## Ga5 La3 Nb1 O14 [C2]
r2SCAN and HSE06 results
strongest infrared line: 500 cm-1
strongest infrared line's intensity: 1486 km/mol
total infrared intensity: 17398 km/mol
highest polar longitudinal frequency: 746 cm-1

## C6H6CdN4O4 [P-1]
r2SCAN+rVV10 and r2SCAN results
strongest infrared line: 3237 cm-1
strongest infrared line's intensity: 2146 km/mol
total infrared intensity: 10041 km/mol
highest polar longitudinal frequency: 3675 cm-1